DFT results

| Formula | Symmetry | Case | Method | Result |
|---|---|---|---|---|
| wurtzite-derived Mg2PN3 | - | Cd-on-P substitution (Cd_P), Cd doping level: 25% | TM | net spin moment of the cell 3 μB; largest spin moment on one atom 0.545 μB |
| Ba2LaTaO6 | R-3 | Cs substituting for Ba, 7.14% Cs | r2SCAN | lattice constant a 6.156 Å; lattice constant c 14.88 Å; mean distance from the doped site to its 3 nearest neighbours 3.039 Å; change in volume per atom 0.517 % |
| Ni2PdSi2 | P4/mbm | - | PBEsol | volume 11.8 Å³/atom |
| AlGa2BP4 | P3m1 | Se-on-P substitution (Se_P) (next to 1 Al and 3 Ga), 1 out of 16 | HSE06 | calculated gap between filled and empty levels 0.000 eV |